* Nb1 Pd3 Pt4 (space group I4/mmm): r2SCAN (remark: metallic, and in good metals electrons carry most of the heat) bulk over shear modulus 2.70, longitudinal sound speed 4.62 km/s, transverse sound speed 2.30 km/s, mean sound speed 2.58 km/s, Debye temperature 309 K, minimum lattice thermal conductivity 0.83 W/(m K)
* MnSn4 (space group I4/mmm): r2SCAN (remark: metallic, and in good metals electrons carry most of the heat) bulk over shear modulus 2.14, longitudinal sound speed 3.58 km/s, transverse sound speed 1.92 km/s, mean sound speed 2.14 km/s, Debye temperature 217 K, minimum lattice thermal conductivity 0.48 W/(m K)